DFT results

learned potential, on a structure that it relaxed and DFT didn't gives the (001) tetragonal Ge2Ir2Nd surface [P4/nmm, #129] a MLIP adsorption energy of CO at the MLIP-relaxed geometry, without DFT relaxation of -2.22 eV.